DFT results

LDA gives a (100)-oriented surface of IrFe$_3$ (Pmmn, orthorhombic) (8.0 Å film) (remark: doubtful) a work function of 5.52 eV.

PBEsol gives a (010)-oriented surface of Ni$_3$PdCo$_2$ (C2/m, monoclinic) (11.4 Å film) a work function of 4.54 eV.

HSE06 predicts that a substitutional arsenic impurity at the tellurium site (next to 3 Hf) in a sheet of SnHf$_3$Se$_6$Te$_2$ (1 in 6) (remark: doubtful) has a work function of 5.95 eV.

LDA predicts that a (0001) film of Cu2Sn3 (about 13 Å thick, with Sb for the outermost Sn) (remark: doubtful) has a work function of 4.91 eV.

HSE06 predicts that a (10-10)-oriented surface of Ag$_3$Pd$_2$Mg$_3$ (P-62m, hexagonal) (6.3 Å film) (remark: doubtful) has a work function of 4.00 eV.

HLE17 predicts that the (100) surface of Mo3CrC4 (Imm2) (5.7 Å film) has a work function of 4.73 eV.

r2SCAN gives a (110)-oriented surface of ZnAgAu$_2$ (P4/mmm, tetragonal) (10.4 Å film) (remark: doubtful) a work function of 4.55 eV.

HISS gives the (100) surface of CaPdNiP2 (I-4m2) (8.0 Å film) a work function of 3.99 eV.

MS-PBEl gives a (010)-oriented surface of YB$_2$C (Pbam, orthorhombic) (10.2 Å film) a work function of 3.00 eV.

PBEsol predicts that the (001) surface of TaPt2Pd (Pmmn) (14.5 Å film) has a work function of 5.22 eV.

HSE06 gives a (11-20)-oriented surface of Al$_4$CoRh$_2$Ir (R-3m, rhombohedral) (6.2 Å film) a work function of 4.91 eV.

HSE12s predicts that a (101)-oriented surface of In$_3$HfSc$_2$ (P4/mmm, tetragonal) (12.2 Å film) has a work function of 3.67 eV.

SCAN+rVV10 gives a (100)-oriented surface of Rh$_2$CaSi$_2$ (I4/mmm, tetragonal) (8.1 Å film) a work function of 4.25 eV.

PBEsol gives a (101)-oriented surface of PtTa (P4/mmm, tetragonal) (9.2 Å film) a work function of 4.93 eV.

LDA gives the (010) surface of Ba2SrIn2As4 (C2/m) (8.7 Å film) a work function of 2.94 eV.

PBEsol gives a two-dimensional crystal of WTaS$_4$ (Pmmn, orthorhombic) (3 layers) a work function of 5.91 eV.

PBEsol gives the (100) surface of YGe3 (Cmcm) (6.0 Å film) a work function of 4.26 eV.

r2SCAN gives a (100)-oriented surface of Al$_8$Rh (I4/mmm, tetragonal) (8.4 Å film) a work function of 4.00 eV.

HISS predicts that a (001)-oriented surface of PtLaGe$_2$ (Cmcm, orthorhombic) (6.6 Å film) has a work function of 3.91 eV.

HISS predicts that a (100)-oriented surface of RhLaMgSi$_2$ (I-4m2, tetragonal) (6.2 Å film) has a work function of 3.70 eV.

LDA predicts that a 2D form of monoclinic HfTaS2Se2 (C2/m) (4-layer slab) has a work function of 5.32 eV.

r²SCAN+SOC gives a (100)-oriented surface of Sn$_3$Ag$_8$ (C2/m, monoclinic) (4.5 Å film) a work function of 4.26 eV.

SOGGA gives a (001)-oriented surface of CoZr$_2$Ge (P2$_1$/m, monoclinic) (6.9 Å film) a work function of 3.00 eV.

HSE06 predicts that the (100) surface of YNbSn (P4/nmm) (6.2 Å film) has a work function of 3.66 eV.